Formula; System; Theory; Remark; Result
a Si dangling bond (backed by three C) near the interface of nitrided SiO2 on the polar faces of 4H-SiC; 0.7 Å into the 4H-SiC from interface 1, the Si face, (0001), of 4H-SiC against nitrided SiO2; r²SCAN; "one site in one model; the same calculation in HSE06 failed its lab check"; spacing of the (q/q−1) and (q+1/q) charge transition levels, U_eff = ε(q/q−1) − ε(q+1/q), at q = 0 1.37 eV
vacant Si site near the interface between a pseudomorphic Si₀.₇₅Ge₀.₂₅ layer and its Si(001) substrate; 0.7 Å into the Si from interface 1, at a site bonded to 4 Si; HSE06; "one site in one model; a nearby site is lower; a lower state of another sort isn't counted; this method missed its lab check"; "spacing of the (q/q−1) and (q+1/q) charge transition levels, U_eff = ε(q/q−1) − ε(q+1/q), at q = +1 0.13 eV; spacing of the (q/q−1) and (q+1/q) charge transition levels, U_eff = ε(q/q−1) − ε(q+1/q), at q = 0 0.55 eV; spacing of the (q/q−1) and (q+1/q) charge transition levels, U_eff = ε(q/q−1) − ε(q+1/q), at q = -1 0.07 eV"
(O₂)_i in amorphous In–Ga–Zn–O (In:Ga:Zn = 3:2:1); at a site beside a void where it rests at charge 0 as a triplet O2 molecule, with O bonded to In at 2.63 Å, and O bonded to no metal; DD-PBE0; "a learned potential made the glass; not checked against measurements, and a related check on crystals missed; one site in one model"; effective two-electron correlation energy (U_eff) 0.89 eV
an O vacancy near the interface of amorphous HfO2 on amorphous SiO2; 5.5 Å into the amorphous HfO2 from interface 1, at a site bonded to 3 Hf; HISS; "one site in one model; a lower structure may be missing; the same calculation in HSE06 missed its lab check"; spacing of the (q/q−1) and (q+1/q) charge transition levels, U_eff = ε(q/q−1) − ε(q+1/q), at q = +1 0.70 eV
SiO₂/Si(001) (model 2); Si dangling bond (backed by three Si, a model of the Pb1 centre) near the interface, 1.1 Å into the Si from interface 2; HSE06; "one site in one model; this method failed its lab check"; spacing of the (q/q−1) and (q+1/q) charge transition levels, U_eff = ε(q/q−1) − ε(q+1/q), at q = 0 1.06 eV
O vacancy close to the Ge(001)/GeO₂ interface; 0.8 Å into the Ge from interface 2, at a site bonded to 2 Ge; HISS; "one site in one model; not converged with the cell's size; the same calculation in HSE06 missed its lab check"; spacing of the (q/q−1) and (q+1/q) charge transition levels, U_eff = ε(q/q−1) − ε(q+1/q), at q = -1 0.12 eV
an As dangling bond (backed by one Al, one Ga and one In) near the interface of Al2O3 on As-terminated In0.5Ga0.5As(001); 1.1 Å into the In0.5Ga0.5As from interface 1, the upper As-terminated (001) face of In0.5Ga0.5As against Al2O3; HISS; "one site in one model; the same calculation in HSE06 failed its lab check on Si and SiC"; spacing of the (q/q−1) and (q+1/q) charge transition levels, U_eff = ε(q/q−1) − ε(q+1/q), at q = 0 0.09 eV
V_O near the SiO₂/Si₀.₅Ge₀.₅(001) interface, Si₀.₅Ge₀.₅ strained to Si; 0.7 Å into the amorphous SiO2 from interface 2, at a site bonded to 2 Si; TASK; "one site in one model; the same calculation in HSE06 missed its lab check"; spacing of the (q/q−1) and (q+1/q) charge transition levels, U_eff = ε(q/q−1) − ε(q+1/q), at q = +1 -1.82 eV
amorphous indium gallium oxide (1:2 In:Ga) with one O replaced by N; at an O site originally bonded to Ga at 1.87 Å, Ga at 1.88 Å, Ga at 2.04 Å; DD-PBE0; "a learned potential made the glass; not checked against measurements, and a related check on crystals missed; a single hole may be bound too weakly; one site in one model"; effective two-electron correlation energy (U_eff) -0.01 eV
N on O's site in amorphous In-Zn oxide (In:Zn = 2:1); at an O site originally bonded to In at 2.05 Å, In at 2.10 Å, In at 2.20 Å, In at 2.34 Å; r²SCAN; "a learned potential made the glass; not checked against measurements, and a related check on crystals missed; a single hole may be bound too weakly; one site in one model; in a larger cell the conduction band may take its electrons"; effective two-electron correlation energy (U_eff) -0.15 eV
(O₂)_i in a-InGaZnO₄; at a site beside a void where it rests at charge 0 as a triplet O2 molecule, with O bonded to no metal, and O bonded to no metal; r²SCAN; "a learned potential made the glass; not checked against measurements, and a related check on crystals missed; one site in one model"; effective two-electron correlation energy (U_eff) 0.84 eV
one N atom replacing one O atom in amorphous In-Ga-Zn oxide (In:Ga:Zn atomic ratio 2:1:1); at an O site originally bonded to Zn at 1.99 Å, Zn at 2.02 Å, In at 2.15 Å, In at 2.17 Å; HSE06; "a learned potential made the glass; not checked against measurements, and a related check on crystals missed; a single hole may be bound too weakly; one site in one model"; effective two-electron correlation energy (U_eff) 0.48 eV
O vacancy in the vicinity of the a-SiO₂/a-Al₂O₃ interface; 1.2 Å into the amorphous Al2O3 from interface 2, at a site bonded to 2 Al; r²SCAN; "one site in one model; includes a wider rearrangement of the stack; not converged with the cell's size; a lower structure may be missing; the same calculation in HSE06 missed its lab check"; spacing of the (q/q−1) and (q+1/q) charge transition levels, U_eff = ε(q/q−1) − ε(q+1/q), at q = +1 -0.58 eV
O vacancy in the vicinity of the a-InGaZnO₄/a-HfO₂ interface; 6.3 Å into the amorphous InGaZnO4 from interface 1, at a site bonded to 2 Ga + 1 In; TASK; "one site in one model; a nearby site is lower; a lower state of another sort isn't counted; includes a wider rearrangement of the stack; not converged with the cell's size; a lower structure may be missing; the same calculation in HSE06 missed its lab check"; spacing of the (q/q−1) and (q+1/q) charge transition levels, U_eff = ε(q/q−1) − ε(q+1/q), at q = +1 -1.30 eV
H at an interstitial site near the interface between (0001)-oriented 4H-SiC and its Al₂O₃ overlayer; 3.7 Å into the amorphous Al2O3 from interface 1, the Si face, (0001), of 4H-SiC against Al2O3, bonded to 1 O at charge +1, bonded to 2 Al at charge -1; TASK; "one site in one model; its depth differs with its charge; the same calculation in HSE06 missed its lab check"; spacing of the (q/q−1) and (q+1/q) charge transition levels, U_eff = ε(q/q−1) − ε(q+1/q), at q = 0 -3.50 eV
(O₂)_i in amorphous In–Ga–Zn–O (In:Ga:Zn = 1:3:2); at a site beside a void where it rests at charge 0 as a triplet O2 molecule, with O bonded to no metal, and O bonded to no metal; r²SCAN; "a learned potential made the glass; not checked against measurements, and a related check on crystals missed; one site in one model"; effective two-electron correlation energy (U_eff) -0.55 eV
peroxide-type STH defect (q = +2) in a-InGaZnO (In/Ga/Zn = 1/1/4); on atoms within a few Å of an O site at the top of the valence band, originally bonded to Zn at 1.87 Å, Zn at 1.94 Å, Zn at 1.96 Å; HSE06; "a learned potential made the glass; not checked against measurements, and a related check on crystals missed; a single hole may be bound too weakly; one site in one model; a lower form of another sort isn't counted"; effective two-electron correlation energy (U_eff) -1.29 eV
interstitial O in amorphous In-Ga oxide (In:Ga = 3:1); at a site where it rests at charge 0 as a peroxide ion, with O bonded to In at 2.16 Å, In at 2.25 Å, In at 2.45 Å, and O bonded to Ga at 2.01 Å, In at 2.10 Å; HISS; "a learned potential made the glass; not checked against measurements, and a related check on crystals missed; a single hole may be bound too weakly; one site in one model; a lower form of another sort isn't counted"; effective two-electron correlation energy (U_eff) -1.81 eV
O vacancy in the vicinity of the a-In₃GaZn₂O₈/a-Al₂O₃ interface; 4.2 Å into the amorphous Al2O3 from interface 1, at a site bonded to 3 Al; TASK; "one site in one model; not converged with the cell's size; a lower structure may be missing; the same calculation in HSE06 missed its lab check"; spacing of the (q/q−1) and (q+1/q) charge transition levels, U_eff = ε(q/q−1) − ε(q+1/q), at q = +1 -0.06 eV
an interstitial O2 molecule in amorphous In-Ga-Zn oxide (In:Ga:Zn = 3:1:1); mean over sites beside voids; HSE06; "a learned potential made the glass; not checked against measurements, and a related check on crystals missed"; effective two-electron correlation energy (U_eff) 0.25 eV
O vacancy close to the Si(001)/HfSiO₄ interface; 0.4 Å into the amorphous HfSiO4 from interface 1, the upper (001) face of Si against HfSiO4, at a site bonded to 1 Hf + 1 Si; TASK; "one site in one model; a lower structure may be missing; the same calculation in HSE06 missed its lab check"; spacing of the (q/q−1) and (q+1/q) charge transition levels, U_eff = ε(q/q−1) − ε(q+1/q), at q = +1 0.01 eV
N vacancy near the SiO₂/Si₃N₄ interface; 6.2 Å into the amorphous Si3N4 from interface 2, at a site bonded to 3 Si; HISS; "one site in one model; a nearby site is lower; a lower state of another sort isn't counted; includes a wider rearrangement of the stack; not converged with the cell's size; the same calculation in HSE06 missed its lab check"; spacing of the (q/q−1) and (q+1/q) charge transition levels, U_eff = ε(q/q−1) − ε(q+1/q), at q = +2 -0.11 eV
O interstitial near the amorphous HfO₂/amorphous InGaZn₄O₇ interface; 1.2 Å into the amorphous HfO2 from interface 1, bonded to 2 O at charge +2, bonded to 2 Hf + 1 Zn at charge -2; HISS; "one site in one model; the defect moves or rebonds away from this site; the same calculation in HSE06 missed its lab check"; spacing of the (q/q−1) and (q+1/q) charge transition levels, U_eff = ε(q/q−1) − ε(q+1/q), at q = 0 2.08 eV
one N atom replacing one O atom in amorphous In-Ga-Zn oxide (In:Ga:Zn atomic ratio 1:2:1); at an O site originally bonded to Ga at 1.86 Å, In at 2.06 Å, In at 2.16 Å; r²SCAN; "a learned potential made the glass; not checked against measurements, and a related check on crystals missed; a single hole may be bound too weakly; one site in one model; may include the glass's own relaxation"; effective two-electron correlation energy (U_eff) 0.47 eV
an N vacancy near the interface of Si2N2O on Si(001); 2.6 Å into the amorphous Si2N2O from interface 2, at a site bonded to 3 Si; HISS; "one site in one model; the defect moves or rebonds away from this site; a lower state of another sort isn't counted; the same calculation in HSE06 missed its lab check"; spacing of the (q/q−1) and (q+1/q) charge transition levels, U_eff = ε(q/q−1) − ε(q+1/q), at q = 0 0.74 eV
amorphous indium zinc oxide (1:5 In:Zn) with one O replaced by N; at an O site originally bonded to Zn at 1.93 Å, Zn at 1.99 Å, Zn at 2.04 Å, Zn at 2.07 Å; r²SCAN; "a learned potential made the glass; not checked against measurements, and a related check on crystals missed; a single hole may be bound too weakly; one site in one model; in a larger cell the conduction band may take its electrons"; effective two-electron correlation energy (U_eff) 0.07 eV
amorphous gallium zinc oxide (2:1 Ga:Zn) with one O replaced by N; at an O site originally bonded to Ga at 1.87 Å, Ga at 1.90 Å, Ga at 1.94 Å; r²SCAN; "a learned potential made the glass; not checked against measurements, and a related check on crystals missed; a single hole may be bound too weakly; one site in one model"; effective two-electron correlation energy (U_eff) 0.77 eV
one N atom replacing one O atom in amorphous In-Ga-Zn oxide (In:Ga:Zn atomic ratio 1:4:1); at an O site originally bonded to Ga at 1.82 Å, Ga at 2.03 Å, Ga at 2.18 Å, In at 2.34 Å; HSE06 (relaxed in HSE06); "a learned potential made the glass; not checked against measurements, and a related check on crystals missed; one site in one model"; effective two-electron correlation energy (U_eff) -0.08 eV
one N atom replacing one O atom in amorphous In-Ga-Zn oxide (In:Ga:Zn atomic ratio 5:1:6); at an O site originally bonded to In at 2.14 Å, In at 2.20 Å, In at 2.21 Å; HSE06; "a learned potential made the glass; not checked against measurements, and a related check on crystals missed; a single hole may be bound too weakly; one site in one model"; effective two-electron correlation energy (U_eff) -0.61 eV
peroxide defect (q = +2) formed by hole self-trapping in amorphous Ga-Zn oxide with Ga:Zn = 1:1; on atoms within a few Å of an O site at the top of the valence band, originally bonded to Zn at 1.90 Å, Zn at 1.91 Å, Zn at 1.93 Å; HSE06; "a learned potential made the glass; not checked against measurements, and a related check on crystals missed; a single hole may be bound too weakly; one site in one model"; effective two-electron correlation energy (U_eff) -0.58 eV
germanium dangling bond with two Ge neighbors and one O neighbor, near the interface between Ge(001) and Al₂O₃; 0.2 Å into the Ge from interface 2, the lower (001) face of Ge against Al2O3; HISS; "one site in one model; the same calculation in HSE06 failed its lab check on Si and SiC"; spacing of the (q/q−1) and (q+1/q) charge transition levels, U_eff = ε(q/q−1) − ε(q+1/q), at q = 0 -0.06 eV
O vacancy in the vicinity of the a-InGaZn₄O₇/a-Al₂O₃ interface; 0.2 Å into the amorphous InGaZn4O7 from interface 2, at a site bonded to 1 Al + 1 In + 1 Zn; r²SCAN; "one site in one model; a lower structure may be missing; the same calculation in HSE06 missed its lab check"; spacing of the (q/q−1) and (q+1/q) charge transition levels, U_eff = ε(q/q−1) − ε(q+1/q), at q = +1 -0.34 eV